{"formula": "Y6Bi5Te", "sg": "C2/m", "case": "(010) surface, 6.6 Å film", "xc": "HISS", "calculated energy gap [eV]": 0.00}
{"formula": "MoZr2Ge2", "sg": "P4/mbm, #127", "case": "(100)-oriented surface, 10.2 Å film", "xc": "DFT (PBEsol)", "surface energy σ [J m-2]": 2.43}